First-principles data

At the r2SCAN + spin-orbit coupling level, Ag2SiSe3 (Cc) shows a undoped Seebeck coefficient (900 K) of -701 μV/K. According to r2SCAN + spin-orbit coupling, La₃Ga₄Cl (I4/mcm, tetragonal) (remark: The undoped crystal's own electrons and holes change the coefficient by 10 μV/K or more up to 10²¹ per cm³ at 300 K, up to 10²¹ at 600 K and up to 10²¹ at 900 K, and the second set's often at heavier doping and lower temperature too. Those values, of which some even have their sign reversed, hang on the overlap, and on giving electrons and holes the same relaxation time. r2SCAN can close a real gap. HSE06 gives these bands no gap) has a undoped Seebeck coefficient (300 K) of -4 μV/K, a undoped Seebeck coefficient (600 K) of -2 μV/K and a undoped Seebeck coefficient (900 K) of 3 μV/K. At the HSE06 + spin-orbit coupling level, MgIn₂Te₂Se₂ (C2, monoclinic) shows a undoped Seebeck coefficient (best conducting, 900 K) of -113 μV/K, a undoped Seebeck coefficient (second, 900 K) of -742 μV/K and a undoped Seebeck coefficient (third, 900 K) of -940 μV/K. At the r2SCAN + spin-orbit coupling level, Zr₂TiNi₂Pd₂As₄ (Pm, monoclinic) (remark: The undoped crystal's own electrons and holes change the coefficient by 10 μV/K or more up to 10²⁰ per cm³ at 300 K, up to 10²¹ at 600 K and up to 10²¹ at 900 K, and the second set's often at heavier doping and lower temperature too. Those values, of which some even have their sign reversed, hang on the overlap, and on giving electrons and holes the same relaxation time. r2SCAN can close a real gap. HSE06 gives these bands no gap) shows a undoped Seebeck coefficient (best conducting, 300 K) of 7 μV/K, a undoped Seebeck coefficient (best conducting, 600 K) of 28 μV/K, a undoped Seebeck coefficient (best conducting, 900 K) of 35 μV/K, a undoped Seebeck coefficient (second, 300 K) of -15 μV/K, a undoped Seebeck coefficient (second, 600 K) of -35 μV/K and a undoped Seebeck coefficient (second, 900 K) of -40 μV/K.